Simulation summary

crystal	space group	system	method	remark	result
tetragonal BaGa$_{2}$Pt$_{2}$	P4/nmm, no. 129	(100) slab, 4.4 Å thick film	LDA	doubtful: it includes the strain energy of another functional's geometry	surface energy σ 1.1 J m-2
orthorhombic BaGe$_{2}$Ru$_{2}$	Fddd, no. 70	neutral V$_{\mathrm{Ge}}$ center, 30 atoms per supercell	HISS	-	density of states N(E) averaged over approximately E$_{F}$ ± 0.4 eV 0.197 states/eV per atom